DFT results

LiSrBi intermetallic in Pnma; r²SCAN; formation energy: -1.01 eV/atom
MgAgAs-type SnAuTm (110) surface, slab: large; RPBE; adsorption energy of H by RPBE: -0.313 eV